Computed values

transition-state theory on HSE06-D3(BJ)//r²SCAN+rVV10 run on methyl-functionalized amorphous SiO₂ (model of SiOCH) with 2.8 Si-CH₃/nm² and 1.4 OH/nm², reaction [C4H9O3P]H* + Hf(NMe2)4 → [C4H9O3P]Hf(NMe2)3* + HNMe2 (Hf(NMe2)4 = tetrakis(dimethylamido)hafnium) at a full inhibitor layer of butylphosphonic acid (bound by BuPO3H2 + OH* → PC4H10O3* + H2O; 0.7 per nm²), in-plane cell area 1.45 nm², pressure of the gas 10 Pa (remark: not checked against measurements; from a constrained structure, not a true saddle; one patch of a glass that a learned potential made; the slab may have a lower form; with estimated vibrations) finished: log10 of the net turnover frequency in s⁻¹ at 150 °C, neglecting competing reactions = 4.1, log10 of the net turnover frequency in s⁻¹ at 250 °C, neglecting competing reactions = 3.9, log10 of the net turnover frequency in s⁻¹ at 350 °C, neglecting competing reactions = 2.9